Computed values

| Formula | Symmetry | Method | Result |
|---|---|---|---|
| cubic thallium cerium neptunium oxide (Tl2CeNpO6) | Fm-3m | r²SCAN+U | average Bader volume of Tl 25.3 Å^3; average Bader volume of Ce 15.5 Å^3; average Bader volume of Np 13.7 Å^3; average Bader volume of O 13.8 Å^3 |
| tetragonal silver tantalum oxide (AgTaO3) | P4/mbm | r2SCAN meta-GGA | average Bader volume of Ag 16.6 Å^3; average Bader volume of Ta 8.8 Å^3; average Bader volume of O 11.8 Å^3 |
| monoclinic lithium thallium actinium chloride (LiTl2AcCl6) | P21/c | r²SCAN+rVV10 | average Bader volume of Li 3.8 Å^3; average Bader volume of Tl 31.4 Å^3; average Bader volume of Ac 23.9 Å^3; average Bader volume of Cl 32.7 Å^3 |
| orthorhombic intermetallic ZrPd2Au | Pmmn | r2SCAN meta-GGA | average Bader volume of Zr 12.7 Å^3; average Bader volume of Pd 17.4 Å^3; average Bader volume of Au 19.6 Å^3 |